Simulation summary

Within LAK on r2SCAN geometries, an O atom (bonded to 1 In, 2 Ga and 1 Zn; 2.51 Å from the defect) at an O vacancy holding two H (charge +2; as one H on metal and a hydroxyl; the missing O was bonded to 1 In, 1 Ga and 2 Zn; nearest metals Ga at 1.8 Å, Zn at 2.1 Å, In at 2.3 Å, Zn at 2.5 Å and Zn at 3.3 Å) in amorphous InGaZnO4 quenched at 270 K/ps (remark: such values missed their lab check; a learned potential made the glass) is found to have a quadrupole coupling C_Q of ¹⁷O of 1.89 MHz.